* a-SiO$_2$ (1.4 free OH nm⁻²), etch step (*O)3Si(OH) + HF(g) + H2O(g) → (*O)2SiF(OH) + *OH + H2O(g) (HF breaking the Si-O back bond, with H2O as the proton's relay), at the Si atom initially coordinated to four O atoms at 1.62, 1.63, 1.65 and 1.66 Å, breaking the 1.66 Å bond, 1.45 nm² supercell: RPBE//r²SCAN+rVV10 (remark: r2SCAN+rVV10 missed its lab check on barriers; one patch of a glass that a learned potential made; one site of one small amorphous model; the surface is metastable, as it has a lower form) activation barrier (from the adsorbed state) 1.08 eV